Nb2CSb MAX phase (space group P63/mmc) by DFT-PBEsol -> minimum optical phonon frequency ω<sub>min</sub> at the Γ point (imaginary modes negative) 85.25 1/cm
cesium potassium sodium arsenide (CsKNaAs) (space group No. 164), on the lattice of CsKNaP by DFT-HSE06 -> calculated band-gap energy 0.67 eV
NiSiS3 (space group C2/m), on the lattice of PdSiS3 by rev-vdW-DF2 -> calculated E<sub>g</sub>^dir 0.786 eV
silver mercury indium sulfide (AgHg<sub>2</sub>InS<sub>4</sub>) (space group No. 121), +1% uniaxial strain along [001] by PET-MAD-S 1.6 (machine-learned potential) -> minimum optical phonon frequency ω<sub>min</sub> at the Γ point (imaginary modes negative) 17.27 1/cm